Q: What does RPA@r2SCAN give for TaWB2 [Pm]?
A: The energy of mixing from WB and TaB in the Cmcm structure is -19.88 meV/atom.